Calculated properties

| Crystal | Space group | Functional | Density [g/cm³] | Energy above competing phases [meV/atom] | Cohesive energy [eV/atom] |
|---|---|---|---|---|---|
| Sb3Te6Y | P21/m | r2SCAN+rVV10 | 6.08 | 33 | 3.26 |